First-principles data

- HfTa2NbC4 [Cm]: r2SCAN unit-cell parameter a 10.58 Å, unit-cell parameter b 3.186 Å, c-axis lattice parameter 5.519 Å, crystal density 12.35 g/cm³, average nearest-neighbor distance 2.239 Å, β (conventional cell) 100.1 deg
- RuSb4 [P-1]: PET-OMAD-S (machine-learned potential) minimum optical phonon frequency ω_min at the Γ point (imaginary modes negative) 58.04 cm-1
- B20 CoGe [P213]: PBE average volume per atom 12.5 Å³ per atom
- CuCd2GaS4 [I-42m], (100) in-plane biaxial strain of -3.6%, no out-of-plane cell relaxation: PET-MAD-S 1.6 (machine-learned potential) minimum optical phonon frequency ω_min at the Γ point (imaginary modes negative) 44.93 cm-1
- Ca2TiMnO6 [Fm-3m]: r2SCAN (remark: not the ground state; doubtful: it includes the strain energy of another functional's geometry) ΔH_f -3.01 eV atom⁻¹
- TaCrN2 [P3m1], magnetic moments reversed on every other (10-11) plane: PBEsol average volume per atom 11.2 Å³ per atom
- MnFe2Ni3 [C2/m], -1.5% biaxial strain parallel to (100): PBEsol net magnetization 1.47 Bohr magnetons per atom
- Ga2AlP3 [P3m1], +2.4% biaxial strain parallel to (0001): MACE-MPA-0+D3(BJ) (machine-learned potential) strain energy 13.12 meV atom⁻¹, average in-plane stress (tensile positive) 4.220 GPa
- Y2FeAl3 [R-3m]: PBE average volume per atom 19.3 Å³ per atom
- ordered In0.5Ga0.5P [P3m1]: PET-MAD-S 1.6 (machine-learned potential) c44 31.65 GPa, isotropic Poisson ratio (VRH) 0.272, Vickers hardness (empirical model) 5.763 GPa, polycrystalline longitudinal sound velocity 5.228 km/s, aggregate shear-wave velocity V_S 2.926 km/s, Debye temperature (elastic) 341.2 K
- Ruddlesden-Popper Sr2TiO4 [I4/mmm], -0.75% biaxial strain parallel to (100): PBEsol strain energy 1.439 meV atom⁻¹, average in-plane stress (tensile positive) -2.315 GPa
- h-BN: GW (G0W0@PBE) calculated band gap 5.09 eV; vs experimental value: band gap 6.4 eV (hexagonal, approximate)
- CaMgNH [I-4m2]: PBE ΔH_f -0.57 eV atom⁻¹
- PbNi3S4 [Pmmm]: PET-OMat-S (machine-learned potential) average volume per atom 19.2 Å³ per atom
- HfGe2SiO8 [C2/m]: r2SCAN average distance from the Ge site to its 6 nearest neighbors 1.908 Å
- In3TeSeS [Cm], at 1.5 GPa: r²SCAN+D3(BJ) average volume per atom 29.4 Å³ per atom